Q: What does PBEsol give for LiMg6B2 (P3m1)?
A: The volumetric mass density is 1.85 g/cm³, the ΔE vs. competing phases is 59 meV atom⁻¹ and the DOS(EF) is 0.35 per eV per atom.

Task: estimate the r²SCAN+rVV10 result for hexafluoroethane (R-3).
Answer: shear modulus 6 GPa and modulus of elasticity in tension 16 GPa

Q: What does HSE06 give for CrVO4-type titanium orthosilicate?
A: The mean atomic volume is 10.9 Å^3/atom.

Q: What does AMSET without the carriers' screening of phonons (r²SCAN's bands fitted to HSE06's, with spin-orbit coupling) give for CuAgP4 (P2_1) (temperature: 600, bands: hse06, carriers: holes, doping: 19)?
A: The Seebeck coefficient calculated with AMSET at 600 K and a hole concentration of 10¹⁹ cm⁻³ is 467 μV/K, the AMSET-calculated p-type power factor maximized over carrier concentration at 600 K is 89.4 μW/(cm K²), the (S²σ)_max for hole doping along the highest-PF axis (AMSET, T = 600 K) is 109.1 μW/(cm K²), the AMSET peak σS² along the most favorable axis divided by σS² along the least favorable axis at equal p-type doping and 600 K is 1.6 and the p-type zT_max at 600 K for an assumed κ_lat is 2.44.

Task: estimate the HSE06 result for GeSeS (Pmm2).
Answer: calculated Eg (direct) 0.91 eV

Q: What does r²SCAN give for NaYCd2S4 (P-3m1)?
A: The volumetric mass density is 4.00 g/cm³, the ΔE vs. competing phases is 37 meV atom⁻¹ and the cohesion energy is 3.83 eV per atom.

Q: What does HSE06 give for Zr2Ta2O9 (Cmmm)?
A: The formation energy is -3.23 eV per atom.

Q: What does an optimally tuned hybrid (PBE-based, with a spin-orbit correction) give for CuGa2F7 (C2/c)?
A: The calculated Eg^dir − Eg (optimally tuned hybrid) is 0.00 eV.

Task: estimate the r²SCAN+U result for a (311)-oriented surface of nickel germanate (Fd-3m).
Answer: surface formation energy 1.84 J/m²

Task: estimate the r²SCAN+U result for K15NaNi8O16 (P4/mmm).
Answer: largest local moment 1.37 μB, μ_0M_s 0.00 T and FM stabilisation energy against the most favourable competing order -7 meV per magnetic atom

Q: What does r²SCAN with the gap of HSE06, with independent particles give for SnTa2O6 (P2/c)?
A: The maximum principal index of refraction at λ = 532 nm is 2.42.

Task: estimate the HSE06 result for MgGa2GeN4 (I-42m) (temperature: 300).
Answer: κL along the highest-κL direction (BTE, HSE06, 300 K) 91.96 W/m·K, mean lattice contribution to the thermal conductivity at 300 K with all elements monoisotopic (Boltzmann equation, HSE06) 99.16 W/m·K, relative contribution of four-phonon processes to the scattering of heat-carrying modes at 300 K, from the Boltzmann transport equation with HSE06 2.2 %, κ-weighted median phonon MFP (HSE06, BTE, 300 K) 315.1 nm, 300 K lattice thermal conductivity (LTC) along a from the Peierls–Boltzmann equation using HSE06 90.84 W/m·K and HSE06-BTE κl ∥ b at 300 K 90.84 W/m·K